DFT results

## ZnCdBa2As2F2 [P-4m2]
hybrid DFT (HSE06) results
calculated least direct gap: 1.28 eV
calculated band gap with spin-orbit coupling: 1.19 eV

## FrRb2TaTe4 [I-42m]
hybrid DFT (HSE06) results
calculated least direct gap: 2.02 eV
calculated band gap with spin-orbit coupling: 1.89 eV
calculated least direct gap with spin-orbit coupling: 1.89 eV

## LaTl2CsBr6 [R3]
hybrid DFT (HSE06) results
calculated least direct gap: 4.80 eV
calculated band gap with spin-orbit coupling: 4.16 eV
calculated least direct gap with spin-orbit coupling: 4.30 eV

## K2PCl5 [I4mm]
hybrid DFT (HSE06) results
calculated least direct gap: 4.10 eV
calculated band gap with spin-orbit coupling: 3.82 eV

## AgGaGeO4 [I-4]
hybrid DFT (HSE06) results
calculated least direct gap: 3.32 eV
calculated band gap with spin-orbit coupling: 2.86 eV

## CoCr2GeO6 [R3]
hybrid DFT (HSE06) results
calculated least direct gap: 4.00 eV

## C14H26AuF6N10Ni2O4P [P-1]
hybrid DFT (HSE06) results
calculated least direct gap: 3.84 eV
calculated band gap with spin-orbit coupling: 3.85 eV

## TiK2CsF6 [P21/c]
r²SCAN+U results
calculated least direct gap: 2.08 eV

## Hf2CrNa2S6 [C2/m]
hybrid DFT (HSE06) results
calculated least direct gap: 1.41 eV
calculated band gap with spin-orbit coupling: 1.41 eV

## SnCa3I8 [R-3m]
r²SCAN+rVV10 results
calculated least direct gap: 2.48 eV
calculated band gap with spin-orbit coupling: 2.15 eV

## CdK2CsCl5 [Immm]
hybrid DFT (HSE06) results
calculated least direct gap: 5.12 eV
calculated band gap with spin-orbit coupling: 5.10 eV

## Rb2TlYCl6 [P21/c]
hybrid DFT (HSE06) results
calculated least direct gap: 5.30 eV
calculated band gap with spin-orbit coupling: 4.91 eV
calculated least direct gap with spin-orbit coupling: 4.93 eV

## Cu4O9P2 [P-1]
hybrid DFT (HSE06) results
calculated least direct gap: 3.84 eV

## NbSrAsO6 [P312]
hybrid DFT (HSE06) results
calculated least direct gap: 4.04 eV
calculated band gap with spin-orbit coupling: 4.01 eV

## NdCsP4O12 [P21/c]
hybrid DFT (HSE06) results
remark: 4f levels left out
calculated least direct gap: 7.55 eV

## AgSbSeS [R3m]
hybrid DFT (HSE06) results
calculated least direct gap: 1.88 eV
calculated band gap with spin-orbit coupling: 1.44 eV
calculated least direct gap with spin-orbit coupling: 1.56 eV

## AlIrF6 [R-3]
hybrid DFT (HSE06) results
calculated least direct gap: 4.56 eV
calculated band gap with spin-orbit coupling: 4.23 eV
calculated least direct gap with spin-orbit coupling: 4.33 eV

## AsP5 [Cm]
hybrid DFT (HSE06) results
calculated least direct gap: 0.77 eV
calculated band gap with spin-orbit coupling: 0.77 eV

## MnMgF4 [P21/c]
hybrid DFT (HSE06) results
calculated least direct gap: 5.59 eV

## Pt2As2O7 [Fd-3m]
DFT (r2SCAN) results
calculated least direct gap: 1.44 eV
calculated band gap with spin-orbit coupling: 0.97 eV

## Ba4Te3F2 [C2/m]
hybrid DFT (HSE06) results
calculated least direct gap: 2.56 eV
calculated band gap with spin-orbit coupling: 2.25 eV
calculated least direct gap with spin-orbit coupling: 2.41 eV

## C17H11NO [Pc]
hybrid DFT (HSE06) results
calculated least direct gap: 2.40 eV
calculated band gap with spin-orbit coupling: 2.37 eV

## URh2Li2S6 [C2/m]
hybrid DFT (HSE06) results
calculated least direct gap: 1.81 eV

## ScSeO3Br [Pnma]
hybrid DFT (HSE06) results
calculated least direct gap: 4.84 eV
calculated band gap with spin-orbit coupling: 4.77 eV